Calculated properties

compound; space group; system; method; remark; result
MnP-type NiSi; Pnma; -1% uniaxial strain along [100]; r2SCAN; -; "longest center-to-vertex distance in the Ni coordination polyhedron 2.689 Å; mean transverse strain ε_trans 0.339 %"
TiTaNi2Al4; Pmm2; -3% uniaxial strain along [001]; r2SCAN; doubtful; longest center-to-vertex distance in the Ni coordination polyhedron 2.965 Å
orthorhombic nickel germanide; -; biaxial ε∥ = -2%, (001) plane; r2SCAN; -; "longest center-to-vertex distance in the Ni coordination polyhedron 2.889 Å; strain along the (001) plane normal 2.474 %"
orthorhombic NbNi₃; Pmmn; uniaxial [010] strain of -2%; r2SCAN; -; "longest center-to-vertex distance in the Ni coordination polyhedron 2.696 Å; mean transverse strain ε_trans 0.570 %"
monoclinic Ni₃Sn₄; C2/m; at p = 5 GPa; r2SCAN; -; "longest center-to-vertex distance in the Ni coordination polyhedron 2.707 Å; volume change -3.969 %"
monoclinic Bi₂NiPd₈Pt; C2/m; at p = 6 GPa; r2SCAN; -; "longest center-to-vertex distance in the Ni coordination polyhedron 2.812 Å; volume change -3.346 %"
orthorhombic Co₄Ni; Immm; biaxial ε∥ = +1.2%, (100) plane; r2SCAN; -; "longest center-to-vertex distance in the Ni coordination polyhedron 2.504 Å; strain along the (100) plane normal -0.709 %"
monoclinic Ag₃CuNi; Cm; at p = 4 GPa; r2SCAN; -; "longest center-to-vertex distance in the Ni coordination polyhedron 2.786 Å; volume change -2.852 %"
orthorhombic Ir₂La₂Ni; Immm; biaxial ε∥ = +4.5%, (001) plane; r2SCAN; -; "longest center-to-vertex distance in the Ni coordination polyhedron 2.644 Å; strain along the (001) plane normal -3.538 %"
NbNi2; Immm; +3.6% biaxial strain in the (001) plane; r2SCAN; -; "longest center-to-vertex distance in the Ni coordination polyhedron 2.905 Å; strain along the (001) plane normal -2.622 %"
orthorhombic La₂NiZn; Amm2; at p = 6 GPa; PBEsol; -; "longest center-to-vertex distance in the Ni coordination polyhedron 3.001 Å; volume change -11.75 %"
NiCuAl; Cmcm; -2.4% biaxial strain in the (010) plane; r2SCAN; -; "longest center-to-vertex distance in the Ni coordination polyhedron 2.993 Å; strain along the (010) plane normal 1.835 %"
orthorhombic MoNi; Pmma; -; r2SCAN; -; longest center-to-vertex distance in the Ni coordination polyhedron 2.740 Å
monoclinic BaCaNi; P2₁/m; uniaxial [100] strain of -2%; r2SCAN; -; "longest center-to-vertex distance in the Ni coordination polyhedron 2.446 Å; mean transverse strain ε_trans 0.673 %"
orthorhombic Ni₂W; Immm; biaxial ε∥ = +2%, (001) plane; r2SCAN; -; "longest center-to-vertex distance in the Ni coordination polyhedron 2.685 Å; strain along the (001) plane normal -1.278 %"
monoclinic Cu₄Ga₂NiPt₅; C2/m; at p = 8 GPa; r2SCAN; -; "longest center-to-vertex distance in the Ni coordination polyhedron 2.687 Å; volume change -3.463 %"
TiNi5; Cmmm; -1% uniaxial strain along [001]; r2SCAN; -; "longest center-to-vertex distance in the Ni coordination polyhedron 2.530 Å; mean transverse strain ε_trans 0.388 %"
wolframite nickel tungstate; -; biaxial ε∥ = -0.75%, (010) plane; HSE06; not the ground state; "longest center-to-vertex distance in the Ni coordination polyhedron 2.101 Å; strain along the (010) plane normal 0.718 %"
orthorhombic Ni₂SnZr₂; Cmmm; biaxial ε∥ = +0.75%, (010) plane; r2SCAN; -; "longest center-to-vertex distance in the Ni coordination polyhedron 2.723 Å; strain along the (010) plane normal -0.495 %"
orthorhombic CoNiRuW; Pmmm; biaxial ε∥ = +2%, (001) plane; r2SCAN; -; "longest center-to-vertex distance in the Ni coordination polyhedron 2.639 Å; strain along the (001) plane normal -1.958 %"
orthorhombic AlNi₅; Cmmm; -; r2SCAN; -; longest center-to-vertex distance in the Ni coordination polyhedron 2.502 Å
orthorhombic Nb₅Ni; Cmmm; -; r2SCAN; -; longest center-to-vertex distance in the Ni coordination polyhedron 3.303 Å
monoclinic Mg₂N₂Ni; C2/m; biaxial ε∥ = +1.5%, (001) plane; r2SCAN; -; "longest center-to-vertex distance in the Ni coordination polyhedron 1.902 Å; strain along the (001) plane normal -0.905 %"
orthorhombic Nb₃Ni₂Ta; Amm2; biaxial ε∥ = -1.6%, (100) plane; r2SCAN; -; "longest center-to-vertex distance in the Ni coordination polyhedron 2.795 Å; strain along the (100) plane normal 2.569 %"
monoclinic Ir₇NiTa₄; C2/m; biaxial ε∥ = -1%, (001) plane; r2SCAN; -; "longest center-to-vertex distance in the Ni coordination polyhedron 2.748 Å; strain along the (001) plane normal 0.956 %"
Nb4Ni; Fmmm; at 12 GPa; r2SCAN; -; "longest center-to-vertex distance in the Ni coordination polyhedron 2.850 Å; volume change -5.717 %"
orthorhombic Cu₂NiSc₃; Cmmm; at p = 2 GPa; r2SCAN; -; "longest center-to-vertex distance in the Ni coordination polyhedron 2.763 Å; volume change -1.873 %"
Y2Ni2Ga; Immm; -; r2SCAN; -; longest center-to-vertex distance in the Ni coordination polyhedron 2.943 Å
orthorhombic Ni₂Sc₂Si; Immm; biaxial ε∥ = -0.75%, (001) plane; r2SCAN; -; "longest center-to-vertex distance in the Ni coordination polyhedron 2.762 Å; strain along the (001) plane normal 0.773 %"